First-principles data

Formula, Space group, Case, Method, Remark, Unpaired-spin count for q = 0, Unpaired-spin count for q = -1
F5RhZn, "C2/c, no. 15", zinc antisite on the rhodium site (ZnRh), r²SCAN with HSE06 band edges, further charges may be stable, 1, 0.00
CeO4Si, "I41/amd, no. 141", yttrium atom occupying a cerium lattice site (YCe), r²SCAN with HSE06 band edges, further charges may be stable, 1, 0.00